{"formula": "IrPdSi2", "sg": "Pmn21", "xc": "vdW-DF", "remark": "doubtful: it includes the strain energy of another functional's geometry", "formation energy from the elements [eV atom⁻¹]": -0.4}
{"formula": "LiScIrAs", "sg": "F-43m", "xc": "DFT (r2SCAN)", "formation energy from the elements [eV atom⁻¹]": -0.9}
{"formula": "TiAs2O6H2", "sg": "P-3", "xc": "DFT (LDA)", "remark": "doubtful: it includes the strain energy of another functional's geometry", "formation energy from the elements [eV atom⁻¹]": -1.6}
{"formula": "Au2Ga2Te3Se", "sg": "C2", "xc": "DFT-PBEsol", "formation energy from the elements [eV atom⁻¹]": -0.2}
{"formula": "YAuP", "sg": "P-6m2", "xc": "DFT (r2SCAN)", "formation energy from the elements [eV atom⁻¹]": -1.1}
{"formula": "La2NiTe", "sg": "R-3m", "xc": "DFT (r2SCAN)", "formation energy from the elements [eV atom⁻¹]": -1.0}
{"formula": "CsSnTe3", "sg": "P-1", "xc": "DFT (LDA)", "formation energy from the elements [eV atom⁻¹]": -0.5}
{"formula": "Rb2Zn2AsSb", "sg": "P-6m2", "xc": "GAM", "formation energy from the elements [eV atom⁻¹]": -0.2}
{"formula": "CaCu4As2", "sg": "R-3m", "xc": "r2SCAN+SOC", "formation energy from the elements [eV atom⁻¹]": -0.4}
{"formula": "Sr4SSe3", "sg": "R-3m", "xc": "optB86b-vdW", "remark": "doubtful: it includes the strain energy of another functional's geometry", "formation energy from the elements [eV atom⁻¹]": -2.2}
{"formula": "CuHg2GaSe4", "sg": "I-42m", "xc": "r2SCAN+SOC", "remark": "doubtful: it includes the strain energy of another functional's geometry", "formation energy from the elements [eV atom⁻¹]": -0.4}
{"formula": "wolframite-type MgMoO4", "sg": "P2/c", "xc": "rVV10", "formation energy from the elements [eV atom⁻¹]": -2.5, "experiment": "MgMoO4 (C2/m): formation enthalpy = -329.9 kcal/mol (298 K)"}
{"formula": "Li2ZnBr3Cl", "sg": "Cm", "xc": "vdW-DF-cx", "formation energy from the elements [eV atom⁻¹]": -1.5}
{"formula": "Cu3AsS4", "sg": "P-43m", "xc": "SOGGA", "formation energy from the elements [eV atom⁻¹]": -0.2, "experiment": "Cu3AsS4 (phase not stated): formation enthalpy = -172.2 kJ/mol (298 K, EMF)"}
{"formula": "MgSc2O4", "sg": "Fd-3m", "xc": "DFT (r2SCAN)", "formation energy from the elements [eV atom⁻¹]": -3.6}
{"formula": "TaMo5", "sg": "P4/mmm", "xc": "PET-MAD-S 1.6 (machine-learned potential)", "formation energy from the elements [eV atom⁻¹]": -0.1}